Calculated properties

## famatinite-type Cu$_{3}$AsSe$_{4}$, Sb replacing Se, 1 in 16
r²SCAN+SOC results
average DOS within approximately ±0.4 eV of the Fermi level: 0.360 states/eV per atom

## monoclinic Ni$_{3}$Pt$_{5}$Si$_{8}$ [Pm], neutral Si vacancy (site 7 of 8), 32-atom cell
HSE06 hybrid DFT results
average DOS within approximately ±0.4 eV of the Fermi level: 0.202 states/eV per atom

## tetragonal Al$_{4}$Cu$_{3}$PdLa$_{2}$ [P$\bar{4}$m2]
DFT (PBEsol) results
average DOS within approximately ±0.4 eV of the Fermi level: 0.662 states/eV per atom

## HfZrPd2Ge4 [P4mm]
vdW-DF results
average DOS within approximately ±0.4 eV of the Fermi level: 0.538 states/eV per atom

## orthorhombic RhMg$_{2}$ [Cmcm], neutral N interstitial, 36-atom cell
r2SCAN meta-GGA results
average DOS within approximately ±0.4 eV of the Fermi level: 0.284 states/eV per atom

## orthorhombic Cu$_{3}$Nb$_{4}$ [Cmmm], Ta replacing Nb (15-fold site), 1 in 16
DFT (PBEsol) results
average DOS within approximately ±0.4 eV of the Fermi level: 0.873 states/eV per atom

## monoclinic Bi$_{4}$Au$_{2}$Rh [C2/m]
DFT-LDA results
average DOS within approximately ±0.4 eV of the Fermi level: 0.474 states/eV per atom

## orthorhombic Al$_{12}$WNb$_{2}$Ti [Cmm2], neutral C interstitial, 48-atom cell
r2SCAN meta-GGA results
average DOS within approximately ±0.4 eV of the Fermi level: 0.203 states/eV per atom

## rhombohedral Y$_{8}$Sb$_{3}$Te$_{4}$S [R$\bar{3}$m], Mn replacing Sb, 1 in 6
r2SCAN meta-GGA results
average DOS within approximately ±0.4 eV of the Fermi level: 0.461 states/eV per atom

## cubic VHf$_{3}$C$_{4}$ [Pm$\bar{3}$m], Y replacing Hf, 1 in 12
HSE06 hybrid DFT results
average DOS within approximately ±0.4 eV of the Fermi level: 0.226 states/eV per atom

## infinite-layer SrCuO2 [P4/mmm], Zn substituting for Cu, 1 in 8
DFT-LDA results
average DOS within approximately ±0.4 eV of the Fermi level: 0.172 states/eV per atom

## cubic Ni$_{4}$RhSc [F$\bar{4}$3m]
HSE03 results
remark: doubtful: the cells may be in different spin or electronic states, so their differences needn't come from the stated change
average DOS within approximately ±0.4 eV of the Fermi level: 0.684 states/eV per atom
electron spin polarization in an energy window around E$_{F}$: -61.53 %
largest single-site spin moment (m$_{max}$): 0.746 μ_B